crystal & symmetry & theory & result \\
\hline
BaCl2F8 & I-4 & DFT (r2SCAN) & effective mass of holes in the c direction 16 mₑ \\
rhombohedral O$_{8}$S$_{2}$SrZn & R$\bar{3}$ & DFT (r2SCAN) & hole effective mass m$_{h}$* in the (001) plane 2.9 mₑ; effective mass of holes in the c direction 39 mₑ \\
orthorhombic Ge$_{8}$Na$_{15}$PSn & Cmcm & DFT (r2SCAN) & effective mass of holes in the c direction 0.11 mₑ; effective mass of holes in the a direction 2.4 mₑ; hole effective mass along b 3.2 mₑ \\
monoclinic Bi$_{3}$PSe$_{3}$ & P2$_{1}$/m & r2SCAN+rVV10 & hole effective mass along b 0.22 mₑ; valence-band hole effective mass at an angle of 3° to a 0.39 mₑ; hole effective mass at 3 degrees from the direction perpendicular to the ab plane 0.74 mₑ \\
tetragonal Cs$_{3}$F$_{7}$Ir & P4/mbm & DFT (r2SCAN) & effective mass of holes in the c direction 26 mₑ \\
monoclinic C$_{3}$H$_{7}$N$_{9}$O & P2$_{1}$/c & r2SCAN+rVV10 & valence-band hole effective mass at an angle of 3° to c 4.3 mₑ; hole effective mass along b 12 mₑ; effective mass of holes at 3° to the bc-plane normal 30 mₑ \\
rhombohedral RbIO$_{3}$ (rubidium iodate) & R3m & DFT (r2SCAN) & hole effective mass m$_{h}$* in the (001) plane 1.7 mₑ; effective mass of holes in the c direction 0.80 mₑ \\
KMg2FeAlSi3O12 & P1 & r2SCAN+U & effective mass of holes in the a direction 1.5 mₑ \\
beta-KCeF4 & - & r2SCAN+U & hole effective mass along b 17 mₑ \\
monoclinic Cl$_{7}$Hg$_{3}$Tl & C2/m & r2SCAN+rVV10 & hole effective mass at 4 degrees from the direction perpendicular to the ab plane 0.30 mₑ; valence-band hole effective mass at an angle of 4° to a 5.7 mₑ; hole effective mass along b 12 mₑ \\
rhombohedral F$_{6}$KRh & R$\bar{3}$ & DFT (r2SCAN) & effective mass of holes in the c direction 31 mₑ \\
Tl2PbMnO6 & R3 & DFT (r2SCAN) & hole effective mass m$_{h}$* in the (001) plane 1.7 mₑ; effective mass of holes in the c direction 1.6 mₑ \\
triclinic C$_{12}$H$_{24}$Ca$_{2}$CoN$_{6}$O$_{24}$ & P$\bar{1}$ & r2SCAN+U+rVV10 & valence-band hole effective mass at an angle of 2° to a 22 mₑ \\
monoclinic CCoLi$_{2}$NaO$_{7}$P & P2$_{1}$ & r2SCAN+U & hole effective mass along b 19 mₑ \\
orthorhombic CaFeGaO$_{4}$ & Cmcm & r2SCAN+U & effective mass of holes in the a direction 1.2 mₑ; hole effective mass along b 9.9 mₑ \\
tetragonal AsCa$_{2}$NSr & P4/mmm & DFT (r2SCAN) & hole effective mass m$_{h}$* in the (001) plane 0.64 mₑ; effective mass of holes in the c direction 0.17 mₑ \\
rhombohedral Bi$_{2}$CaO$_{4}$ & R3m & DFT (r2SCAN) & hole effective mass m$_{h}$* in the (001) plane 1.9 mₑ; effective mass of holes in the c direction 6.8 mₑ \\
triclinic C$_{24}$H$_{22}$Br$_{6}$N$_{4}$O$_{2}$Pt & P$\bar{1}$ & r2SCAN+rVV10 & effective mass of holes at 16° to the b-axis 13 mₑ; effective mass of holes at 23° to the bc-plane normal 14 mₑ; hole effective mass m$_{h}$* at 21° to the [1$\bar{1}$1] axis 41 mₑ \\
monoclinic C$_{15}$H$_{12}$ClNO$_{2}$ & C2 & r2SCAN+rVV10 & hole effective mass along b 21 mₑ; hole effective mass at 11 degrees from the direction perpendicular to the ab plane 26 mₑ \\
trigonal Br$_{2}$Fe$_{2}$I$_{6}$Ni & P$\bar{3}$ & r2SCAN+U+rVV10 & hole effective mass m$_{h}$* in the (001) plane 0.91 mₑ \\
CaCo3(CO3)4 & P1 & r2SCAN+U & hole effective mass m$_{h}$* at 21° to the [1$\bar{1}$1] axis 11 mₑ; hole effective mass m$_{h}$* at 10° to the [10$\bar{1}$] axis 14 mₑ; hole effective mass m$_{h}$* at 7° to the [111] axis 34 mₑ \\
tetragonal K$_{8}$Tl$_{10}$Zn & P4/nnc & DFT (r2SCAN) & hole effective mass m$_{h}$* in the (001) plane 1.1 mₑ; effective mass of holes in the c direction 0.84 mₑ \\
triclinic F$_{8}$IrLi$_{2}$Sr & P$\bar{1}$ & DFT (r2SCAN) & valence-band hole effective mass at an angle of 15° to c 24 mₑ; effective mass of holes at 15° to the bc-plane normal 30 mₑ \\
trigonal Cl$_{6}$CrCs$_{2}$Na & P$\bar{3}$m1 & r2SCAN+U+rVV10 & hole effective mass m$_{h}$* in the (001) plane 11 mₑ; effective mass of holes in the c direction 24 mₑ \\